With r2SCAN+rVV10, we obtain for triclinic KAg2CeCl8 in P-1, No. 2 a m$_h$* along a of 0.58 m0 and a hole eff. mass (18° from [011]) of 23 m0.

Calculations on CaFeZrNbO7 in C2/c with r2SCAN+U yield a hole effective mass along the c axis of 2.1 m0 and a hole effective mass perpendicular to the bc plane of 15 m0.

Calculations on BaNiP2O7 in P-1 with r2SCAN+U yield a hole mass 8° off the bc-plane normal of 19 m0.

With r2SCAN+rVV10, we obtain for CsNaTcCl$_6$ in P-31c, no. 163 a m* of holes parallel to the (001) plane of 6.1 m0 and a hole effective mass along the c axis of 24 m0.

With r2SCAN+rVV10, we obtain for CsNaSiS$_3$ in P-1, no. 2 a hole eff. mass (6° from [11−1]) of 2.0 m0, a hole eff. mass (20° from [1−1−1]) of 3.5 m0 and a hole eff. mass (18° from [101]) of 11 m0.

With r²SCAN, we obtain for MnSbS$_2$Cl in C2/m, no. 12 a hole effective mass perpendicular to the bc plane of 0.52 m0, a m$_h$* along b of 0.68 m0 and a hole effective mass along the c axis of 6.0 m0.

Calculations on C$_{15}$H$_{19}$NO$_4$S in P2$_1$, no. 4 with r2SCAN+rVV10 yield a m$_h$* along b of 4.9 m0 and a hole effective mass along the c axis of 22 m0.

Calculations on C$_{14}$H$_{15}$NO$_4$ in C2/c, no. 15 with r2SCAN+rVV10 yield a m$_h$* along b of 0.93 m0 and a hole eff. mass (2° from c) of 28 m0.

With r2SCAN+rVV10, we obtain for PdHfSe$_2$ in P2$_1$/c, no. 14 a hole effective mass m$_h$* at 6° from the (001) normal of 0.34 m0, a m$_h$* (6° from a) of 0.72 m0 and a m$_h$* along b of 2.2 m0.

Calculations on Ho$_2$Zn(SO$_4$)$_2$(TeO$_3$)$_2$ in P-1, no. 2 with r²SCAN yield a m$_h$* (3° from a) of 1.9 m0, a hole eff. mass (15° from c) of 37 m0 and a hole mass 2° off the (010) normal of 46 m0.

With r2SCAN+U, we obtain for calcium manganese oxide (CaMnO$_3$) in P6$_3$22, no. 182 a m* of holes parallel to the (001) plane of 21 m0 and a hole effective mass along the c axis of 2.0 m0.

Calculations on RbBa$_2$Cl$_5$ in Immm, no. 71 with r2SCAN+rVV10 yield a m$_h$* along a of 9.3 m0 and a hole effective mass along the c axis of 31 m0.

With r2SCAN+U, we obtain for Bi$_2$ZnVO$_6$ in P4mm, no. 99 a m* of holes parallel to the (001) plane of 2.9 m0.

With r²SCAN, we obtain for YRuO$_4$ in P2$_1$/c, no. 14 a hole eff. mass (3° from c) of 4.1 m0, a m$_h$* along b of 4.4 m0 and a hole mass 3° off the bc-plane normal of 12 m0.

With r²SCAN, we obtain for RaSi$_4$O$_9$ in P-6c2, no. 188 a m* of holes parallel to the (001) plane of 7.1 m0 and a hole effective mass along the c axis of 1.1 m0.

Calculations on CaGa$_2$Te$_4$ in I422, no. 97 with r2SCAN+rVV10 yield a m* of holes parallel to the (001) plane of 0.84 m0 and a hole effective mass along the c axis of 0.18 m0.

Calculations on Na(NO3)2(O2) in P-1 with r2SCAN+rVV10 yield a hole eff. mass (10° from [1−1−1]) of 2.9 m0 and a hole eff. mass (15° from [110]) of 7.7 m0.

Calculations on Co$_2$VS$_3$ in P2$_1$/m, no. 11 with r2SCAN+rVV10 yield a m$_h$* along b of 0.61 m0, a hole mass 25° off the bc-plane normal of 3.9 m0 and a hole eff. mass (7° from [10−1]) of 11 m0.

Calculations on Li$_2$SrPH in Cmcm, no. 63 with r²SCAN yield a m$_h$* along a of 0.36 m0, a hole effective mass along the c axis of 0.58 m0 and a m$_h$* along b of 2.1 m0.

Calculations on Na2CuP in Cmcm with r²SCAN yield a hole effective mass along the c axis of 0.48 m0, a m$_h$* along a of 0.94 m0 and a m$_h$* along b of 1.5 m0.

With r2SCAN+U, we obtain for ZnNiGe$_2$O$_6$ in P2$_1$/c, no. 14 a hole effective mass along the c axis of 1.5 m0 and a m$_h$* along b of 13 m0.

Calculations on AcOsH5 in Cmcm with r²SCAN yield a hole effective mass along the c axis of 0.82 m0, a m$_h$* along a of 4.8 m0 and a m$_h$* along b of 16 m0.

With r2SCAN+rVV10, we obtain for RbLiPuCl$_6$ in P-31c, no. 163 a m* of holes parallel to the (001) plane of 21 m0.

With r2SCAN+rVV10, we obtain for triclinic C12H8AgN3O5 in P-1, #2 a hole eff. mass (9° from [1−1−1]) of 1.2 m0 and a hole mass 29° off the bc-plane normal of 13 m0.

With r2SCAN+U, we obtain for BaMnO$_2$Br in Cmcm, no. 63 a hole effective mass along the c axis of 2.1 m0 and a m$_h$* along a of 10 m0.

Calculations on MgGa$_4$S$_7$ in Pmn2$_1$, no. 31 with r²SCAN yield a hole effective mass along the c axis of 0.58 m0, a m$_h$* along a of 6.7 m0 and a m$_h$* along b of 49 m0.

Calculations on C$_7$H$_8$BrCuNO in P-1, no. 2 with r2SCAN+rVV10 yield a hole mass 2° off the bc-plane normal of 13 m0 and an effective mass of holes at 4° to the b-axis of 45 m0.

With r2SCAN+rVV10, we obtain for K$_3$H$_2$Br$_3$ in C2/m, no. 12 a hole mass 4° off the bc-plane normal of 2.2 m0, a m$_h$* along b of 3.1 m0 and a hole eff. mass (4° from c) of 7.2 m0.

Calculations on RbBiPo$_2$ in R-3m, no. 166 with r2SCAN+rVV10 yield a m* of holes parallel to the (001) plane of 0.83 m0 and a hole effective mass along the c axis of 7.1 m0.

Calculations on Ba$_4$MnN$_4$ in P-1, no. 2 with r²SCAN yield a m$_h$* (9° from a) of 1.4 m0, a hole eff. mass (17° from [111]) of 3.1 m0 and a hole eff. mass (17° from [01−1]) of 9.7 m0.

With r²SCAN, we obtain for LiBiMgF6 in P-31c a m* of holes parallel to the (001) plane of 2.0 m0 and a hole effective mass along the c axis of 1.0 m0.

With r2SCAN+U, we obtain for Rb$_2$NaMnO$_4$ in P2$_1$/m, no. 11 a m$_h$* along b of 4.2 m0, a hole eff. mass (17° from [101]) of 18 m0 and a hole effective mass along [10−1] of 36 m0.